Simulation summary

When BaZrF6 (Cmme) is calculated with HSE06, the computed minimum direct band gap is 8.77 eV.

When BaBiNiSn<sub>2</sub> (I4mm, #107) is calculated with r²SCAN, the formation enthalpy is -0.46 eV per atom.

When KZnH3 (Pm-3m) is calculated with r²SCAN, the magnetization M is 0.00 μB per atom.

We ran Boltzmann equation in r2SCAN on CaNb2S4 (Pbcm) (temperature: 300) and found that its direction-averaged lattice contribution to the thermal conductivity at 300 K from Boltzmann transport theory at the r2SCAN level is 6.13 W/mK, its lattice thermal conductivity along the least conductive direction at 300 K (r2SCAN) is 1.95 W/mK, its r2SCAN anisotropy ratio (max/min) of the lattice thermal conductivity κ<sub>L</sub> at 300 K is 4.7, its average frequency-normalised phonon broadening at 300 K at the r2SCAN level is 0.8 % and its fraction of the phonon thermal conductivity carried by interband tunneling at 300 K (r2SCAN BTE) is 3 %.

When F<sub>4</sub>GaTl (C2/c, #15) is calculated with HSE06 (remark: without LO-TO splitting), the highest Γ-point phonon frequency is 605 cm⁻¹.

When NiSi<sub>3</sub>Y (Cmmm, #65) is calculated with r2SCAN, from the optical spectrum, the intraband plasma frequency is 4.19 eV.

We ran PBEsol on LaP<sub>2</sub>Ru<sub>2</sub> (I4/mmm, #139) and found that its logarithmic average phonon frequency ω<sub>log</sub> is 12.4 meV, its London penetration depth λ<sub>L</sub> in the clean limit is 57 nm, its coherence length ξ of the defect-free superconductor is 144 nm, its superconducting gap anisotropy on the Fermi surface is 120 % and its electron–phonon coupling constant times mean square phonon energy is 281 meV².

When TlNbOI4 (C2) is calculated with HSE06, the computed band gap is 0.99 eV.